crystal; system; method; remark; largest antiparallel local magnetic moment (magnitude, within the PAW sphere) [μ_B]; largest local magnetic moment (magnitude, within the PAW sphere) [μ_B]; computed band gap at Γ for a periodic sheet of 72 atoms [eV]
one CH4 molecule on free-standing monolayer 1H-MoS2, one-ring hole (three Mo plus three S columns); chemisorbed; HSE06-D3(BJ) on r2SCAN+rVV10 geometries; one such state, which may not be the lowest; 0.77; 0.77; 0.94